First-principles data

1. bismuth tellurochloride in P6$_3$mc: r²SCAN+D3 net spin moment 0.00 μ_B/atom
2. TmCrO$_4$ (thulium chromium oxide) in I4$_1$/amd: r²SCANh (remark: 4f levels left out) band gap calculated with the r2SCANh hybrid functional 1.26 eV, offset of the lowest direct bandgap above the fundamental bandgap with the r2SCANh hybrid functional 0.33 eV
3. W$_2$Mo$_2$N$_3$F$_9$ in P1: r²SCAN+U crystal density 5.19 g/cm³, formation energy with respect to competing phases 48 meV/atom
4. CsMn$_4$As$_3$ (cesium manganese arsenide) in P6$_3$/mmc: r²SCAN+rVV10 cell volume per atom 23.4 Å3/atom
5. MgAl$_6$P$_6$Te in P6$_3$: r2SCAN net spin moment 0.00 μ_B/atom
6. ordered Ba$_{0.5}$Sr$_{0.5}$TiO$_3$ in R3m: r2SCAN crystal density 5.54 g/cm³, formation energy with respect to competing phases 9 meV/atom, E$_{coh}$ 6.45 eV atom⁻¹
7. MnTeO$_4$ in I4$_1$md: r²SCAN+U current spin polarization along the optimal direction 0.0 %, maximum altermagnetic spin splitting 0.00 eV, avg. altermagnetic splitting ΔE$_{avg}$ 0.000 eV, altermagnetic (AM) stabilisation energy ΔE = min(E$_{non}$-AM) − min(E$_{AM}$) -62.0 meV per magnetic atom
8. B2SeS2 in Cm: r²SCAN+rVV10 formation energy -0.37 eV atom⁻¹